Simulation summary

Sn₃SiC₂ (No. 156), +1.2% (0001) biaxial strain by rVV10 → theoretical band gap 0.00 eV
Na2Ge2Se5 (Cmcm), -0.8% uniaxial strain along [010] by GGA-PBE → theoretical band gap 1.61 eV
SiGe (Iba2), +2.4% biaxial strain in the (001) plane by GGA-PBE → theoretical band gap 0.00 eV; vs experiment: Si0.5Ge0.5 (alloy, amorphous): optical gap 1.43 eV (film, hydrogenated a-Si,Ge:H, about 50 at.% Ge, magnetron sputtered, Tauc plot)
InGa₃O₆ (No. 146) by HSE06@PBE → theoretical band gap 3.78 eV; vs experiment: (In0.25Ga0.75)2O3 (alloy): band gap 4.55 eV (film)
WMoSTe₃ (No. 26) by vdW-DF-cx → theoretical band gap 0.61 eV
HfTiSiGe (Pmm2) by r²SCAN → theoretical band gap 0.00 eV
HfZrN₂ (No. 123), in the HfTiN₂ lattice by r²SCAN → theoretical band gap 0.00 eV
GeSi₃O₈ (No. 12), ε_[001] = +2%, uniaxial by HSE → theoretical band gap 5.76 eV